First-principles data

| Formula | Space group | Case | Method | Result |
|---|---|---|---|---|
| TeSe | C2/m, #12 | - | r2SCAN+rVV10, from the optical spectrum | plasma frequency of the conduction electrons 8.12 eV |
| indium antimonate | Cmmm, #65 | - | r2SCAN+rVV10 | net magnetic moment μ 0.00 μB per atom |
| TlTaO3 | P21/c | temperature: 300 | Boltzmann equation in r2SCAN | mean κ_lat at T = 300 K obtained by solving the phonon Boltzmann equation with r2SCAN force constants 0.71 W/m·K; smallest principal value of the lattice thermal conductivity tensor at 300 K from the Boltzmann transport equation with r²SCAN 0.53 W/m·K; r2SCAN Boltzmann-transport lattice thermal conductivity anisotropy (highest/lowest direction) at 300 K 1.68; mean relative phonon linewidth at 300 K (r2SCAN) 6.3 %; wave-like tunneling fraction of the lattice thermal conductivity at 300 K from the Boltzmann transport equation with r2SCAN 57.86 % |
| half-Heusler MgNaP | F-43m, #216 | - | at 0 K, r2SCAN | largest clamped electro-optic coefficient 2.65 pm/V; clamped Pockels figure of merit n³r maximised over direction 41.1 pm/V; maximum ratio of clamped n³r to the dielectric constant in the field direction 3.91 pm/V |
| IrNiMg2O6 | P21/c, #14 | - | r2SCAN meta-GGA | volume 9.8 Å³/atom |
| RaCu2O4 | P4/mnc | - | r2SCAN+U | volume 16.7 Å³/atom |
| BiNaSe2 | R-3m, #166 | - | r2SCAN meta-GGA | high-frequency dielectric constant 9.20; frequency of the lowest Γ-point optical mode 65 1/cm; frequency of the highest optical mode at the Γ point (LO–TO splitting included) 200 1/cm; mean polar phonon frequency 69 1/cm |
| Sn2NaRbSb2 | P3m1, #156 | - | r2SCAN+rVV10 | formation energy from the elements -0.37 eV atom⁻¹ |